crystal & system & method & remark & result \\
\hline
hydroxylated monoclinic ZrO$_{2}$($\bar{1}$11) surface (4.5 bridging OH/nm²) & C atom (bonded to 2 C and S) of intact adsorbed PhSH, adsorbed at an areal density of 0.75/nm² & r²SCAN+rVV10 & at best metastable, as a reacted form is lower & smallest bonded C–C distance 1.39 angstrom; maximum C–C bond length 1.40 angstrom; C–S bond length 1.77 angstrom; vertical position with respect to the top non-H surface atom prior to adsorption 1.9 angstrom \\
diamond (C) & substitutional selenium impurity, charge -1, spin 1/2, about Cs symmetry, nucleus: C with 4 C at 1.53 to 1.57 Å, 3.07 Å from the atom with the most spin, mean of 2 alike & HSE06 hybrid DFT & this charge is never the stable one; probably depends on the cell's size & isotropic ¹³C hyperfine coupling constant 32.0 MHz; ¹³C anisotropic hyperfine parameter b (A∥ = a + 2b) 0.83 MHz; net spin within the atom's Voronoi cell 0.010 electrons; l = 0 projected spin population in the atom's PAW sphere 0.004 electrons; atomic p spin population ρ$_{p}$ (PAW sphere) 0.003 electrons \\